| Crystal | Symmetry | Case | Theory | Remark | Result |
|---|---|---|---|---|---|
| LaCuAuGe2 | I-4m2 | (100) surface, 6.4 Å film | GGA-PBEsol | - | electron work function 3.99 eV |
| BPSe4 | I-4 | (100) surface, 11.2 Å film | TM | - | conduction band minimum below the vacuum level 3.99 eV |
| Ti3Mo2 | R-3m | (0001) surface, 18.3 Å film | N12 | - | electron work function 3.36 eV |
| Na3LiWO5 | P-1 | (001) surface, 14.1 Å film | r²SCAN | - | γ_surf 0.59 J m⁻² |
| MgLaYAg | P4mm | (110) surface, 5.3 Å film | r²SCAN | - | γ_surf 0.94 J m⁻² |
| Ta5Si3 | Fmmm | Au substituting for Ta (site 1 of 3), 1 in 20 | GGA-PBEsol | - | density of states N(E) averaged over approximately EF ± 0.4 eV 0.404 states/eV per atom |
| WMo3S2Se6 | Pm | neutral missing Se atom (site 1 of 6), 24-atom cell, from the pure elements | r²SCAN | doubtful: it includes the strain energy of another functional's geometry | E_f 2.85 eV |
| Au3Ag7Sn | P3m1 | neutral O at an interstitial site, 33-atom cell, from the pure elements | WC | doubtful: it includes the strain energy of another functional's geometry | E_f -0.88 eV |
| Ba2MgAsSb | Cmc2_1 | - | GGA-PBEsol | without LO-TO splitting | highest-frequency Γ mode without LO–TO splitting 251 1/cm |
| Ca6HfS8 | Fm-3m | - | r²SCAN | - | cell length a 11.31 Å; D_calc 3.102 g/cm3; mean NN distance 2.710 Å; mean interatomic distance between sulfur and its 5 nearest neighbouring atoms 2.796 Å |
| Sr2Ga3 | Fdd2 | - | r²SCAN | - | density of states N(E) averaged over approximately EF ± 0.4 eV 0.484 states/eV per atom |
| LiAgGa2S4 | I-4 | - | HSE | - | calculated widest band gap in the vicinity of the Fermi level 3.247 eV; calculated E_LUMO − E_HOMO 3.247 eV |